Simulation summary

formula & symmetry & system & theory & volume [Å³/atom] \\
\hline
titanium nitride (Ti6N) & P-31m, #162 & +1.5% biaxial strain in the (0001) plane & PET-OMat-S (machine-learned potential) & 15.8 \\